Simulation summary

| Compound | Case | Theory | Remark | Result |
|---|---|---|---|---|
| the gas-phase ion-pair formation e⁻ + Co(CO)2(NO)(PMe3) → Co(CO)2(PMe3)⁺ + NO⁻ + e⁻ | - | ωB97M-V//ωB97X-D3(BJ) | not checked against measurements; far from the other functionals; spin-contaminated | thermochemical threshold energy at 0 K 7.42 eV |
| interstitial O in a non-crystalline In-Ga-Zn mixed oxide (In:Ga:Zn = 1:1:4 by moles of metal) | site hosting a peroxo group at defect charge 0, one O having Zn and In neighbors at 2.00 and 2.20 Å respectively, its partner two Zn at 1.97 and 1.99 Å | r2SCAN meta-GGA | a learned potential made the glass; not checked against measurements, and a related check on crystals missed; a single hole may be bound too weakly; one site in one model; includes a lasting rearrangement of the glass; a lower form of another sort isn't counted | effective correlation energy U -0.29 eV |